CaAg2Ge2 in Fmmm by LDA -> DOS near EF (about ±0.4 eV) 0.330 states/eV per atom
SrAuIn(100) surface in Pnma, 3.8 Å thick layer by r2SCAN+SOC (remark: doubtful: it includes the strain energy of another functional's geometry) -> surface formation energy 0.83 J/m^2
W4Cr5 in I4/mmm by r²SCAN -> DOS near EF (about ±0.4 eV) 0.633 states/eV per atom
γ-Mg2GeO4, Cu at the Ge position, 1 out of 8 by r²SCAN -> calculated width of the largest electronic gap close to EF 3.161 eV, calculated energy gap between occupied and unoccupied states 0.682 eV; vs expt.: Mg2GeO4 (spinel, Fd-3m): optical gap 5.1 eV (film, spectroscopic ellipsometry)
La2ScPt4Ga3 in P-4m2, neutral vacant Pt site (site 3 of 3), 30-atom host supercell by r²SCAN -> mean outward relaxation of the nearest neighbours around the defect 0.012 Å, maximum change in position of a host atom 0.119 Å
MoCo2(10-10) surface in P63/mmc, 4.0 Å thick layer by PBEsol+DMFT -> largest paramagnetic-state d-shell local moment at long times 0.607 Bohr magnetons, maximum short-time (τ = 0) d-shell moment 1.818 Bohr magnetons, quasiparticle mass enhancement 1.649
Ru3GaAl2(010) surface in Cmmm, 19.0 Å thick layer by LDA -> calculated energy gap 0.00 eV
Ra2Si in Fm-3m by PET-MAD-S 1.6 (machine-learned potential) -> ΔEf -0.29 eV atom⁻¹
zincblende AlSb, Hg at the Al position, 1 out of 27 by PET-OMat-S (machine-learned potential) -> substitutional energy 0.82 eV
Ta5Mo2, (0001)-cut slab, film thickness ~13 Å, {111}-oriented with respect to the parent cubic axes by MS0 -> work function Φ 3.62 eV
Ni2BiS in Pmma, 2D slab, 1-layer slab by LDA -> work function Φ 4.38 eV
Ir3Zn2 in R-3m, (10-11) surface, 4.7 Å film by optB88-vdW -> DOS near EF (about ±0.2 eV) 1.324 states/eV per atom
Ca2LaZn2Ga2(11-20) surface in R-3m, 11.1 Å thick layer by MACE-MPA-0 (machine-learned potential) -> surface formation energy 0.83 J/m^2
TiTaAlN in P-6m2, neutral vacant N site, vs. pure elements, 32 atoms/cell by HSE (remark: doubtful: it includes the strain energy of another functional's geometry) -> defect formation energy 2.92 eV
Ge5Si2C9 in P1, Sn at the Ge position (site 2 of 5), 1 out of 15 by HSE -> DOS near EF (about ±0.4 eV) 0.113 states/eV per atom
Rh2Ni3 in R-3m by GGA-PBEsol -> elastic modulus C13 130.4 GPa, elastic modulus C33 421.4 GPa, elastic modulus C44 104.8 GPa, maximum local spin moment 0.774 Bohr magnetons, ν (Hill average) 0.283, polycrystalline longitudinal elastic wave velocity vl 6.147 km/s
K2HgSnSe4 in I-42m, (100) surface, 12.0 Å film by HISS -> VBM depth below vacuum 6.48 eV
Ca2Zn4Ga3Si in P-4m2 by r²SCAN -> a 4.148 Å, c-axis lattice parameter 10.77 Å
Au3Mg2Cu2 in I4mm by r²SCAN -> volume per atom 16.0 Å³ per atom
RuIr6Ga in P4/mmm, neutral B interstitial, 32-atom cell by HSE12 -> DOS near EF (about ±0.4 eV) 0.364 states/eV per atom
L12 AuCu3 in Pm-3m, (311) surface, 6.7 Å film by LDA -> surface formation energy 2.26 J/m^2
Li3NbO4 in I-43m, Hf substituting for Nb, 1 in 4 by LDA (remark: doubtful: it includes the strain energy of another functional's geometry) -> substitutional energy 0.92 eV
K2NaZnF6 in Fm-3m by BEEF-vdW -> calculated energy gap 0.00 eV
Sr2As in I4/mmm by PBEsol+D3(BJ) (remark: doubtful: it includes the strain energy of another functional's geometry) -> ΔEf -0.92 eV atom⁻¹
perovskite SrIrO3(001) surface in Pnma, 11.0 Å thick layer by r²SCAN -> CBM depth below vacuum 5.02 eV
TiNbFe4 in P-3m1, (10-10) surface, 4.0 Å film by PBEsol+DMFT -> largest paramagnetic-state d-shell local moment at long times 1.522 Bohr magnetons, maximum short-time (τ = 0) d-shell moment 2.263 Bohr magnetons, quasiparticle mass enhancement 2.340
HfFeNiSi2(100) surface in I-4m2, 7.4 Å thick layer by PBEsol+DMFT -> calculated energy gap 0.00 eV
Ti2WC2 in R3m by MS-PBEl (remark: doubtful: it includes the strain energy of another functional's geometry) -> ΔEf -0.64 eV atom⁻¹
CdZn5SSe5 in Cm, neutral vacant Zn site (site 2 of 5), vs. pure elements, 36 atoms/cell by SevenNet-0 (machine-learned potential) -> defect formation energy 2.35 eV
ZrSnSSe3 in Pm, sheet, 1 layer by SevenNet-0+D3(BJ) (machine-learned potential) -> cleavage energy 0.35 J/m^2
chalcopyrite CdSnP2 in I-42d, Mg substituting for Cd, 1 in 8 by DD-r2SCANH -> calculated width of the largest electronic gap close to EF 1.361 eV, calculated energy gap between occupied and unoccupied states 1.361 eV; vs expt.: undoped CdSnP2 (chalcopyrite, I-42d): band gap 1.17 eV (298 K, direct)
LaAg4Al2, (100) film, about 10 Å thick (on the ordered crystal's own axes), with Cu for the outermost Ag by HSE -> calculated energy gap 0.00 eV